Simulation summary

c-Si, Pt–B complex (Pt_Si–B_Si), charge 0, spin 1/2, about C3v symmetry, nucleus: Si with 4 Si at 2.36 to 2.37 Å, 5.77 Å from the atom with the most spin, mean of 3 alike; DD-PBE0 on HSE06 geometries (remark: the isotropic part lacks core polarization); isotropic hyperfine constant a(²⁹Si): -5.31 MHz; axial component b of the ²⁹Si hyperfine tensor (A∥ = a + 2b): -1.40 MHz